[ωB97M-V//ωB97X-D3(BJ)] gaseous TiCl(NH2)2, name: diamidochlorotitanium: Ti 3d contribution to the orbital from which the electron is removed in vertical ionisation = 79 %, Ti 4s contribution to the orbital from which the electron is removed in vertical ionisation = 13 %, hole-orbital weight outside the occupied free-atom shells (vertical ionization) = 5 %, rms radius of the hole orbital for vertical ionization = 1.2 Å
[DFT (PBEsol)] coincidence interface of tetragonal MoSi2(110) with N-terminated wurtzite AlN(000-1), 4:9 coincidence cell, rotation angle 0.1°, AlN strained by -2.8% and -3.1% (remark: the same calculation in r2SCAN missed its lab check; an idealized interface; a lower structure may exist): work of adhesion per unit area = 4.37 J/m^2, work of separation with each face keeping its interfacial atoms = 5.43 J/m^2
[a collision-limit estimate on r²SCAN-D4//PBE0-D3(BJ)] gas-phase reaction Cu(thd)2 → Cu(thd) + thd, thd: 2,2,6,6-tetramethyl-3,5-heptanedionato (remark: not checked against measurements): log₁₀ of the upper-bound high-pressure-limit rate coefficient in s⁻¹ at 200 °C = -16.8, log₁₀ of the upper-bound high-pressure-limit rate coefficient in s⁻¹ at 300 °C = -10.0, log₁₀ of the upper-bound high-pressure-limit rate coefficient in s⁻¹ at 400 °C = -5.3
[r²SCAN+rVV10] Pca2₁ Hf0.5Zr0.5O2 with In on 3.12% and Ta on 3.12% of the cation sites, zero external stress, random alloy modelled by one Hf15Zr15InTaO64 SQS: calculated density = 8.318 g/cm^3, effective phonon frequency of the polar modes = 308 1/cm
[PBE0-D3(BJ)//ωB97X-D3(BJ)] gas-phase reaction CH3CH2SH + cyclo[CH2SiH2CH2SiH2] → CH3CH2SSiH2CH2SiH2CH3, second reactant: a molecular model of a carbosilane ring of two Si; surface modeled: a low-k organosilicate (remark: not checked against measurements): H(TS) − H(separated reactants) at 298 K on the singlet (S = 0) surface = 144.5 kJ mol⁻¹
[r²SCAN on HSE06 geometries] β-trisilicon tetranitride (space group P6_3/m), Mn incorporated on the Si sublattice (MnSi), charge +1, spin 1, about Cs symmetry, nucleus: N with 1 Mn at 1.74 Å and 2 Si at 1.78 Å, 1.74 Å from the atom with the most spin: ¹⁴N NQCC = 0.94 MHz, ∫(ρ↑ − ρ↓) dV over the atom's Voronoi cell = -0.066 electrons
[CCSD(T)//ωB97X-D3(BJ)] reaction RhH(CO)4(g) + SiH4(g) → Rh(SiH3)(CO)4(g) + H2(g) (remark: not checked against measurements; its basis overbinds saddles with such heavy atoms, so the barrier is probably too low): H(TS) − H(separated reactants) at 298 K on the singlet (S = 0) surface = 219.2 kJ mol⁻¹
[PBE0-D3(BJ)/SMD//B3LYP-D4] Si–Si bond scission by HF2⁻ in water for the silicon model cluster SiHF2–SiH3, 3 added explicit waters, c(etchant) = 1 mol/L, along the associative path (remark: this method missed its lab check; the change with temperature is unreliable): log10 of the pseudo-first-order Eyring rate constant per bond in s⁻¹ at 80 °C and 1 mol/L etchant = 1.7
[harmonic transition-state theory on RPBE//rev-vdW-DF2] surface decomposition of H2O* to OH* + H* on the Al termination of Al3Ta(110): log10 of the rate constant of the forward reaction in s⁻¹ at 200 °C = 7.5, log10 of the rate constant of the forward reaction in s⁻¹ at 300 °C = 8.3, log10 of the rate constant of the forward reaction in s⁻¹ at 400 °C = 8.9, lg(k_rev/s⁻¹) at 300 °C, site-normalised, unit coverages = 2.1, base-10 logarithm of the reactive sticking coefficient at 300 °C = -5.0
[r²SCAN + Boltzmann transport with electron-phonon scattering] Nb2C (space group P-3m1) (remark: this method missed its lab check on Hall coefficients for a constant mean free path; the lattice has imaginary phonons at 295 K in one or more functionals): ordinary low-field Hall coefficient R_H for B ∥ a at 295 K (negative for electrons) = -37.4 ×10⁻¹⁰ m³/C, low-field ordinary Hall coefficient R_H at 295 K for B ∥ c = -28.2 ×10⁻¹⁰ m³/C, orientation-averaged normal Hall coefficient at 295 K (low field, negative for n-type conduction) = -34.3 ×10⁻¹⁰ m³/C, Hall mobility μ_H limited by electron-phonon scattering (T = 295 K, from orientationally averaged quantities) = 150 cm² V⁻¹ s⁻¹
[rev-vdW-DF2] H-transfer step from adsorbed CH3CHCHC to the W(110) surface, CH3CHCHC* → CH2CHCHC* + H*: breaking C-H bond distance at the TS = 1.53 Å, abs(ν_imag) at the TS, rigid slab = 1130 1/cm, q_Bader(ads) at the TS = -1.54 e, ZPE(TS) − ZPE(reactant state) = -0.15 eV
[r²SCAN with HSE06 band edges] wurtzite zinc(II) oxide, interstitial Pd (Pd_i), chemical potentials referenced to the elemental phases (remark: a lower state may be missing; not checked against measurements): ΔH_f (E_F = E_VBM + E_g/2) = 3.57 eV, stable charge state q at midgap E_F = 1 e